First-principles data

Crystal, Space group, Case, Theory, Largest atomic spin magnetic moment [μB]
cesium barium iron oxide CsBaFeO3, Cmce, -, PBE+U, 4.110
Na2MnGeS4, I-42m, "-3.6% biaxial strain in the (110) plane, other dimensions held", LDA, 4.487